{"formula": "AgCd2TlS4", "sg": "I-42m", "xc": "MACE-MPA-0 (machine-learned potential)", "volume [Å^3/atom]": 26.4}